DFT results

optB88-vdW run on HfBiTe (space group R-3m), 2D sheet, 1L nanosheet finished: work function = 4.83 eV
GGA-PBEsol run on Ir2Rh (space group I41/amd), (001) surface, 5.7 Å film finished: work function = 5.30 eV
GGA-PBEsol run on ordered Ta0.375Nb0.625 (space group P4/mmm), (110) surface, 9.3 Å thick film finished: work function = 4.68 eV
GGA-PBEsol run on Ta2Si (space group I4/mcm), (100) surface, 6.1 Å thick film finished: work function = 3.97 eV